1. am-InGaZnO₄, Ga atom (bonded to 4 O; 3.46 Å from the defect) at an O vacancy (charge +2; the missing O was bonded to 1 Ga and 2 Zn; nearest metals Zn at 2.2 Å, Ga at 2.5 Å, Zn at 2.8 Å, Ga at 3.1 Å and Ga at 3.5 Å): r2SCAN (remark: such values missed their lab check; a learned potential made the glass) ⁷¹Ga quadrupolar coupling constant C_Q 24.8 MHz, ηQ 0.21